We ran r2SCAN-D4//ωB97X-D3(BJ) on the gas-phase ligand exchange Ru(Me-amd)2(CO)2 + BH3 → RuH(Me-amd)(CO)2 + BH2N(C(CH3)(NCH3))(CH3) (Me-amd: N,N'-dimethylacetamidinate) (remark: not checked against measurements) and found that its ΔHTS (298 K, singlet, step 2 of 2, vs. separated reactants) is -72.2 kJ mol⁻¹.
When Zr in place of one Al atom 2.8 Å below the Al-terminated RuAl(100) surface is calculated with RPBE on rescaled rev-vdW-DF2 geometries (remark: the same calculation in rev-vdW-DF2 missed its lab check on pure metals), the E_f(Zr_Al) with respect to solid Zr and Al is 0.03 eV and the energy of segregation from the corresponding site 5.8 Å deep to this site (negative if favorable) is 0.11 eV.
When the perovskite compound SrTiO3 ((001) film at +0.5% biaxial strain, space group Ima2) is calculated with PBEsol (remark: not checked against measurements; its symmetry isn't settled), the calculated bandgap is 2.10 eV.
We ran LAK on r2SCAN geometries on an In atom (bonded to 5 O; 3.60 Å from the defect) at an O vacancy (charge 0; the missing O was bonded to 2 Ga and 1 Zn; nearest metals Ga at 2.1 Å, Ga at 2.4 Å, Zn at 2.6 Å, In at 3.6 Å and In at 3.6 Å) in a-InGaZnO4 (low density, 4.75 g/cc) (remark: such values missed their lab check, which had only other elements; a learned potential made the glass) and found that its ¹¹⁵In NMR quadrupolar coupling parameter C_Q is 280 MHz.
We ran transition-state theory on rev-vdW-DF2//r2SCAN+rVV10 (no better than guessing on published processes) on the initial uptake of SiHCl3 with no inhibitor on Si(100)-(2×1) surface with two H per dimer (one on each atom) versus an amorphous SiO2 surface with 4.1 OH sites per nm² (precursor gas at 10 Pa) (remark: this method missed its lab check on sticking probabilities; first steps on ideal surfaces, not a film's selectivity; one patch of a glass that a learned potential made; the limits are for a further step that takes 1 s or no time; the slab has a lower form; this approach missed its lab check on selectivity) and found that its lower-limit uptake-rate ratio of hydrogen-passivated silicon to SiO2 at 400 °C (log10 scale) is -7.2, its lower-limit uptake-rate ratio of hydrogen-passivated silicon to SiO2 at 500 °C (log10 scale) is -5.9, its lower-limit uptake-rate ratio of hydrogen-passivated silicon to SiO2 at 600 °C (log10 scale) is -5.0, its upper limit on the base-10 logarithm of the ratio of precursor uptake rates on hydrogen-passivated silicon versus SiO2 at 400 °C is -5.0, its upper limit on the base-10 logarithm of the ratio of precursor uptake rates on hydrogen-passivated silicon versus SiO2 at 500 °C is -4.0 and its upper limit on the base-10 logarithm of the ratio of precursor uptake rates on hydrogen-passivated silicon versus SiO2 at 600 °C is -3.3.
We ran r2SCAN+rVV10//rev-vdW-DF2 on the reaction Al(acac)I* → Al(acac)* + I* on Al/Sc-terminated Al3Sc(111) (acac: acetylacetonate) (remark: this method puts whole depositions too far uphill) and found that its ΔEr (each adsorbed species calculated separately) is 0.17 eV.
We ran rev-vdW-DF2 on the reaction chain-C6* → CCCC* + C2* on Rh(111) (chain-C6: a chain of bare carbon atoms) and found that its transition-state C–C bond length for the bond being broken is 2.00 Å, its imaginary frequency of the transition state (magnitude, rigid slab) is 316 1/cm, its net adsorbate charge at the transition state from Bader analysis is -1.35 e and its ZPE correction to the forward barrier is -0.06 eV.
We ran PBEsol on HSE06 geometries on an Au substitutional next to H at an interstitial site in Si (charge -1, spin 1/2, about C1 symmetry, nucleus: Au with 1 H at 1.62 Å and 4 Si at 2.39 to 2.45 Å, part of the defect, 2.45 Å from the atom with the most spin) (remark: transition-metal guests' couplings missed their lab check; the orbital term is left out, and may be large) and found that its isotropic hyperfine parameter a for ¹⁹⁷Au is -8.90 MHz and its axial hyperfine constant b of the ¹⁹⁷Au nucleus (where A∥ = a + 2b) is 15.1 MHz.